First-principles data

- Ag3SbTe3 (R-3, no. 148): r2SCAN+rVV10 bulk modulus K 40 GPa
- Al2Ir3Ti3 (P4/mmm, no. 123): DFT (r2SCAN) bulk modulus K 192 GPa
- cubic antiperovskite K3OBr: DFT (r2SCAN) bulk modulus K 23 GPa
- MgIn2GeN4 (I-42m): DFT (r2SCAN) bulk modulus K 149 GPa
- Mg3SeS2 (P-3m1, no. 164): DFT (r2SCAN) bulk modulus K 75 GPa
- AlCuTeSe (I2_12_12_1, no. 24): r2SCAN+rVV10 bulk modulus K 65 GPa
- SrZnAsF (P4/nmm): r2SCAN+rVV10 bulk modulus K 63 GPa
- V4MgO10 (P2_1, no. 4): r2SCAN+U bulk modulus K 68 GPa
- chalcopyrite MgGeP2: r2SCAN+rVV10 bulk modulus K 73 GPa
- AuPd (R-3m, no. 166): DFT (r2SCAN) bulk modulus K 170 GPa
- AlNaSe2 (I4/mcm, no. 140): DFT (r2SCAN) bulk modulus K 32 GPa
- CrBa3O6 (Cmc2_1, no. 36): DFT (r2SCAN) bulk modulus K 37 GPa